DFT results

| Crystal | Case | Functional | Remark | Isotropic ⁴⁷Ti hyperfine coupling a [MHz] |
|---|---|---|---|---|
| rutile (titanium dioxide) | F atom occupying an O lattice site, charge 0, spin 1/2, about Cs symmetry, nucleus: Ti with 6 O at 1.92 to 2.00 Å, 3.5 Å from the atom with the most spin | hybrid DFT (HSE06) | hardly checked against measurements for such a metal; much of the isotropic part may be the PAW potential's error; the orbital term is left out, and may be large | -3.58 |